First-principles data

Sc2YN3 (I4/mmm), -0.8% biaxial strain in the (001) plane by DFT (LDA) => electronic density of states near the Fermi level (within about 0.2 eV) 0.030 states/eV per atom
intermetallic NiFe₇ (Cmmm, orthorhombic), cell parameters taken from NiCu₇ by DFT-PBE => electronic density of states near the Fermi level (within about 0.2 eV) 1.075 states/eV per atom, spin polarisation near the Fermi level -62.76 %, maximum local spin moment 2.637 μ_B
vanadium ruthenium silicide (VRuSi) (F-43m, cubic) by WC => electronic density of states near the Fermi level (within about 0.2 eV) 1.576 states/eV per atom, mean magnitude of the group velocity on the Fermi surface 2.286 10⁵ m/s
intermetallic Ru₂CoNi (Pmm2, orthorhombic) by WC => electronic density of states near the Fermi level (within about 0.2 eV) 1.262 states/eV per atom, mean magnitude of the group velocity on the Fermi surface 2.698 10⁵ m/s, spin polarisation near the Fermi level -7.85 %, maximum local spin moment 1.218 μ_B